Computed values

With r²SCAN+U, we obtain for CoTaO4 in P2/c, no. 13 a hole effective mass at 14° from the normal to the bc plane of 1.5 m0, a hole effective mass along the b axis of 2.4 m0 and a hole effective mass at 14° from the c axis of 3.3 m0.
Calculations on La6Ru3Bi in P21/m with DFT-r2SCAN yield a D(E_F) with spin-orbit interaction of 0.55 per eV per atom.
Calculations on Na2NiIrO4 in P2/m with r²SCAN+U yield a magnitude of the spin contribution to the nickel magnetic moment in the presence of SOC of 1.64 Bohr magnetons and a magnitude of the spin contribution to the iridium magnetic moment in the presence of SOC of 0.35 Bohr magnetons.
With DFT-r2SCAN, we obtain for Sc6Sb2AsSe3 in C2/m, no. 12 an average QTAIM charge of Sc of 1.61 e, an average QTAIM charge of Sb of -1.63 e, an average QTAIM charge of As of -1.89 e and an average QTAIM charge of Se of -1.50 e.
With r²SCAN+U, we obtain for CaMnAs2O7 in P2_1/c, no. 14 an elastic constant C46 of -15.3 GPa.
With DFT-r2SCAN, we obtain for Ta2CAs in R3m, no. 160 a lightness (L*) of 73, a CIELAB a* of -2, a b* (CIELAB color) of -1 and a chroma C* of 2.
With DFT-r2SCAN, we obtain for ordered Zr2Ga0.5Al0.5C in P-6m2, no. 187 a real part of the relative permittivity at 633 nm of 2.2 and an imaginary part of the dielectric constant at a wavelength of 633 nm of 16.
Calculations on CsInUBr6 in P-31c, no. 163 with r²SCAN+U yield an average volume of cesium atoms by Bader partitioning of 41.4 Å³, an average volume of indium atoms by Bader partitioning of 32.6 Å³, an average volume of uranium atoms by Bader partitioning of 20.4 Å³ and an average volume of bromine atoms by Bader partitioning of 43.3 Å³.
With r²SCAN+U+rVV10, we obtain for C4H8MnN2O6 in C2/c, no. 15 a largest sphere-integrated spin magnetisation of 4.28 Bohr magnetons, an avg. spin splitting (VBM − 1 eV to VBM) of 0.006 eV, an average spin splitting within 1 eV above the conduction band minimum of 0.021 eV and a stabilization energy of the best altermagnetic state over the best competing magnetic state of 0.9 meV per magnetic atom.
With DFT-r2SCAN, we obtain for CaAg6F8 in R-3 an average volume of silver atoms by Bader partitioning of 18.0 Å³, an average volume of calcium atoms by Bader partitioning of 11.3 Å³ and an average volume of fluorine atoms by Bader partitioning of 12.4 Å³.
With DFT-r2SCAN, we obtain for La2Rh9B6 in P6/mmm, no. 191 an average QTAIM charge of La of 1.66 e, an average QTAIM charge of Rh of -0.34 e and an average QTAIM charge of B of -0.04 e.
Calculations on CsK2Yb(PO4)2 in P-3m1 with DFT-r2SCAN yield an elastic constant C11 of 148 GPa, an elastic constant C12 of 41.0 GPa, an elastic constant C13 of 43.8 GPa, an elastic constant C33 of 61.9 GPa, an elastic constant C44 of 34.5 GPa and an elastic constant C14 of -11.4 GPa.
Calculations on Ba5PdAu4 in P4/mmm with DFT-r2SCAN yield an enthalpy of formation of -0.7 eV per atom.
Calculations on C26H19N3O6 in C2, no. 5 with r²SCAN+rVV10 yield an electron effective mass of 5.80 m0.
With DFT-r2SCAN, we obtain for Cu2ZrSe3 in C2/m, no. 12 a VB1–VB2 splitting of 0.04 eV.
With r²SCAN+rVV10, we obtain for AuS2Cl2 in P-1, no. 2 an electron mass 18° off the [111] direction of 0.65 m0, an electron mass 23° off the [1−11] direction of 1.8 m0 and an electron mass 13° off the [110] direction of 15 m0.
With r²SCAN+rVV10, we obtain for Cs6HgCl8 in R-3 a cell volume per atom of 36 A^3/atom.
With DFT-r2SCAN, we obtain for LaPd2 in Cmcm, no. 63 a 5d orbital population per La atom (occupied states) of 2.0, a centroid of the occupied La 5d PDOS (E_F = 0) of -2.65 eV, a 4f orbital population per La atom (occupied states) of 0.2, a centroid of the occupied La 4f PDOS (E_F = 0) of -2.50 eV, a 4d orbital population per Pd atom (occupied states) of 9.3 and a centroid of the occupied Pd 4d PDOS (E_F = 0) of -3.09 eV.
Calculations on La3BiO6 in R-3, no. 148 with DFT-r2SCAN yield a 6p orbital population per Bi atom (occupied states) of 1.3, a VBM-referenced center of mass of the occupied Bi 6p partial DOS of -3.87 eV, a 2p orbital population per O atom (occupied states) of 4.8 and a VBM-referenced center of mass of the occupied O 2p partial DOS of -2.34 eV.
With r²SCAN+rVV10, we obtain for EuAuSb in P6_3/mmc, no. 194 a d ln M/d ln V of 0.01 and a K of 53.4 GPa.
With DFT-r2SCAN, we obtain for MgIrIn4 in Pmma a D(E_F) with spin-orbit interaction of 0.30 per eV per atom.
Calculations on La2RhAgGa in P2_1/m, no. 11 with DFT-r2SCAN yield an average QTAIM charge of La of 1.33 e, an average QTAIM charge of Rh of -1.35 e, an average QTAIM charge of Ag of -1.08 e and an average QTAIM charge of Ga of -0.23 e.
With DFT-r2SCAN, we obtain for Y3Mg3Co in Fd-3m, no. 227 a 4d orbital population per Y atom (occupied states) of 2.2, a centroid of the occupied Y 4d PDOS (E_F = 0) of -1.50 eV, a 3d orbital population per Co atom (occupied states) of 8.0 and a centroid of the occupied Co 3d PDOS (E_F = 0) of -1.65 eV.
Calculations on NiCuGaAl in F-43m, no. 216 with DFT-r2SCAN yield a G-modulus of 52.7 GPa, an elastic modulus of 142 GPa, a ν of 0.35, a theoretical density of 7.38 g/cm³, a K of 157 GPa and an elastic anisotropy index Aᵁ of 5.3.
With r²SCAN+rVV10, we obtain for the 119Sn Mössbauer parameters of C5H22B11NSn in P-1, no. 2 a Sn isomer shift relative to CaSnO3 or SnO2 of 1.35 mm/s, a Mössbauer quadrupole splitting of tin of 1.44 mm/s, a tin electric field gradient (V_zz) of -17.3 ×10²¹ V/m² and an EFG asymmetry (Sn) of 0.05.
Calculations on FeGa2Cl8 in C2/c, no. 15 with r²SCAN+U+rVV10 shifted to the HSE06 gap yield a long-wavelength limit of the optical refractive index n_∞ of 1.78, an electronic part of the relative permittivity (ε_el) of 3.18, a refractive index at 589 nm of 1.81, a long-wavelength refractive-index anisotropy of 0.038, an optical birefringence at 589 nm of 0.043 and a ν_d of 36.
With DFT-r2SCAN, we obtain for RuSi in C2/m a volume-normalized absorption cross section of a small nanosphere in water (400–700 nm) of 10 μm²/μm³ and a volume-normalized absorption cross section of a small nanosphere in water (700–1350 nm) of 6.3 μm²/μm³.
With DFT-r2SCAN, we obtain for ScCmO4 in P4/mmm, no. 123 a Cm magnetic moment of 5.47 Bohr magnetons and a magnetic moment on the oxygen atom of -0.24 Bohr magnetons.
Calculations on NbMn2B4 in Immm, no. 71 with DFT-r2SCAN yield a niobium electric field gradient (V_zz) of -4.00 ×10²¹ V/m², an EFG asymmetry (Nb) of 0.69, an unsigned quadrupole coupling constant (QCC) of Nb of 30.9 MHz, a highest nuclear quadrupole resonance frequency of niobium of 4.95 MHz, a manganese electric field gradient (V_zz) of -2.76 ×10²¹ V/m² and an EFG asymmetry (Mn) of 0.45.
Calculations on Sr2Cr2F10·H2O in Cmce, no. 64 with r²SCAN+U shifted to the HSE06 gap yield a direct absorption edge (α = 1 μm⁻¹) of 6.07 eV, a theoretical onset energy in excess of the band gap E_g of 0.84 eV, a direct absorption edge (α = 10 μm⁻¹) of 7.81 eV, a direct-transition absorption coefficient α(589 nm) of 0.00 per μm and a theoretical maximum power conversion efficiency of a 0.5 μm thick solar cell from direct absorption of 0.0 %.
With r²SCAN+rVV10, we obtain for Ba3Ce2PaP6 in C2/m, no. 12 a 5f orbital population per Pa atom (occupied states) of 1.5, a centroid of the occupied Pa 5f PDOS (E_F = 0) of -1.15 eV, a 3p orbital population per P atom (occupied states) of 4.1 and a centroid of the occupied P 3p PDOS (E_F = 0) of -1.70 eV.
With DFT-HSE06, we obtain for Eu3BN3 in P4/mmm, no. 123 a theoretical VBM–CBM gap of 0.0 eV.